1. Sc-Al compound ScAl [No. 221], manganese diffusing by the vacancy mechanism, Sc-site substitutional–vacancy pair, vacancy also on the Sc site: r2SCAN (remark: not checked against measurements; the whole cell distorts, so it may depend on the cell's size; an upper bound; activation energies built on it missed their lab check) Em (3D) 1.71 eV, E_saddle,max (solute hops) − E_min (solute–vacancy pair) 1.54 eV
2. iridium oxide [No. 136], yttrium diffusing by the vacancy mechanism, Ir-site substitutional–vacancy pair, vacancy also on the Ir site: PBEsol on r²SCAN geometries (remark: not checked against measurements; a structure wasn't relaxed in its final electronic state; activation energies built on it missed their lab check) activation energy for migration in the [001] direction 4.61 eV, upper bound on the migration barrier for three-dimensional diffusion 4.83 eV, E_saddle,max (solute hops) − E_min (solute–vacancy pair) 2.84 eV
3. rhodium silicide [No. 62], hafnium diffusing by the vacancy mechanism, Rh-substitutional, in a pair with V_Rh, axes chosen so that c > a > b: RPBE on r²SCAN geometries (remark: not checked against measurements; an upper bound; activation energies built on it missed their lab check) activation energy for migration in the [010] direction 2.61 eV, upper-bound migration barrier for diffusion in the (001) plane 2.84 eV, upper bound on the migration barrier for three-dimensional diffusion 3.43 eV, E_saddle,max (solute hops) − E_min (solute–vacancy pair) 1.70 eV
4. rhombohedral perovskite lanthanum aluminate, Ca_i diffusion, path: the lowest for long-range travel along one line, charge +2: r2SCAN (remark: an unconfirmed saddle; not checked against measurements) Em 1.41 eV
5. cubic BAs [F-43m], Zr migration by the vacancy mechanism, path: the lowest for long-range travel, on B's site, paired with a vacancy of B, charge -2: HSE06 (remark: not checked against measurements) Em 2.88 eV
6. fluorite calcium fluoride, Si_i diffusion, path: the lowest for long-range travel, charge 0: r2SCAN (remark: not checked against measurements) Em 0.37 eV
7. 3C-SiC [F-43m], Sn migration by the vacancy mechanism, path: the lowest for long-range travel, on Si's site, paired with a vacancy of Si, charge +1: HSE06 (remark: not checked against measurements) Em 8.01 eV, volume of migration, defined as +∂Em/∂p 13.0 Å^3, lowest slope of migration energy vs. tensile biaxial strain in the (001) plane among hop orientations -462 meV/%, dE_m/dε for in-plane biaxial strain, (001) plane (ε > 0 in tension, max. over orientations) 30 meV/%, minimum strain derivative of the migration barrier over orientations, uniaxial stress along [110] (tensile strain positive) -256 meV/%, maximum strain derivative of the migration barrier over orientations, uniaxial stress along [110] (tensile strain positive) 21 meV/%
8. NbC [Fm-3m], Ga migration by the interstitial mechanism: optB86b-vdW on r²SCAN geometries (remark: not checked against measurements) Em (3D) 2.82 eV, solution energy at the highest saddle point, relative to bulk Ga 10.21 eV, relative energy of the true interstitial configuration, referenced to the most stable configuration with the atom on a host site 0.57 eV, interstitial migration energy Em along a path that never takes a substitutional site 2.25 eV